formula & symmetry & system & method & calculated energy gap [eV] \\
\hline
ZrSn3S7Se & Pm, #6 & 2D sheet, 1L & HSE06+D3 & 1.19 \\